Simulation summary

compound & space group & system & theory & result \\
\hline
ZrTi$_{2}$Fe$_{3}$ & P4/mmm, tetragonal & - & LDA & DOS near E$_{F}$ (about ±0.4 eV) 0.647 states/eV per atom \\
Nb$_{4}$V$_{3}$C$_{2}$N$_{5}$ & Imm2, orthorhombic & substitutional tantalum impurity at the niobium site (site 3 of 4), 25% Ta-doped & BEEF-vdW & DOS near E$_{F}$ (about ±0.4 eV) 0.558 states/eV per atom; spin polarization near E$_{F}$ 9.88 %; total spin magnetic moment of the cell 1.321 Bohr magnetons; maximum atom-resolved spin moment 1.166 Bohr magnetons \\